Computed values

quartz (silicon dioxide) [#154], interstitial Cu atom paired with N substituting for O (Cu$_{\mathrm{i}}$–N$_{\mathrm{O}}$), charge -1, spin 1/2, about C1 symmetry, nucleus: O with 2 Si at 1.60 to 1.71 Å, 2.74 Å from the atom with the most spin; r²SCAN on HSE06 geometries (remark: this charge is never the stable one); ¹⁷O NQCC: -4.37 MHz; atomic spin population (Voronoi partitioning): 0.135 electrons